Calculated properties

With PBEsol on r²SCAN+rVV10 geometries, we obtain for 180° domain wall on (010) in ferroelectric orthorhombic Pca2_1 HfO₂ with Al substituted for Hf at the wall (with the tetragonal pattern kept and the polar layers in register, at -2% biaxial strain across the polar axis, charge -1, defect at (0, 0, 0) of the non-polar parent's cell, one defect per 52 Å² of wall) (remark: not checked against measurements; the wall slides freely from some places; the wall is held partway through a step, so it depends on the defects' spacing; uncorrected for its images' field, which can attract the wall) a binding energy between defect and domain wall, Eb > 0 for attraction of 0.239 eV.

With r²SCAN on r²SCAN+rVV10 geometries, we obtain for substitutional Ce on the Zn site at the 180° domain wall lying in the (213̄0) plane of wurtzite ZnO (an IDB* with a kink every 2½ cells, whose step moves those kinks, charge +2, one defect per 89 Å² of wall) (remark: not checked against measurements; one structure has almost no gap; uncorrected for its images' field, which can attract the wall) a binding energy between defect and domain wall, Eb > 0 for attraction of 0.247 eV and a defect energy offset between the two domains, magnitude of 0.000 eV.

Calculations on 180° domain wall on (010) in ferroelectric orthorhombic Pca2_1 HfO₂ with La substituted for Hf at the wall (with the tetragonal pattern reversed and the polar layers in register, which is locally Pbca, at +1% biaxial strain across the polar axis, charge -1, defect at (0, 0, 0) of the non-polar parent's cell, one defect per 53 Å² of wall) with PBEsol on r²SCAN+rVV10 geometries (remark: not checked against measurements; uncorrected for its images' field, which can attract the wall) yield a binding energy between defect and domain wall, Eb > 0 for attraction of 0.080 eV and a defect energy offset between the two domains, magnitude of 0.000 eV.

Calculations on a missing O atom at the (010) 180° domain wall of ferroelectric orthorhombic HfO₂ (space group Pca2₁) (with the tetragonal pattern kept and the polar layers in register, at -1% biaxial strain across the polar axis, charge 0, defect at (0.25, 0.25, 0.25) of the non-polar parent's cell, 4-fold O site, one defect per 53 Å² of wall) with LDA on r²SCAN+rVV10 geometries (remark: not checked against measurements) yield a binding energy between defect and domain wall, Eb > 0 for attraction of -0.002 eV and a defect energy offset between the two domains, magnitude of 0.000 eV.

With HSE06 on r²SCAN+rVV10 geometries, we obtain for 180° domain wall on (010) in ferroelectric orthorhombic Pca2_1 Hf₀.₅Zr₀.₅O₂ with Y substituted for Hf at the wall (with the tetragonal pattern kept and the polar layers in register, cations ordered in planes that alternate along c, at -1% biaxial strain across the polar axis, charge -1, defect at (0, 0, 0) of the non-polar parent's cell, one defect per 53 Å² of wall) (remark: not checked against measurements; the wall slides freely from some places; the wall is held partway through a step, so it depends on the defects' spacing; uncorrected for its images' field, which can attract the wall) a binding energy between defect and domain wall, Eb > 0 for attraction of 0.210 eV.

Calculations on Cd in place of Al at the 180° domain wall on (11-20) in wurtzite AlN (the armchair inversion boundary, charge -1, one defect per 107 Å² of wall) with HSE06 on r²SCAN+rVV10 geometries (remark: not checked against measurements; uncorrected for its images' field, which can attract the wall) yield a binding energy between defect and domain wall, Eb > 0 for attraction of 0.030 eV and a defect energy offset between the two domains, magnitude of 0.000 eV.